Calculated properties

According to PBEsol, CoSc<sub>2</sub>O (R-3m) (uniaxial [0001] strain of -3%) has a computed band gap of 0.00 eV.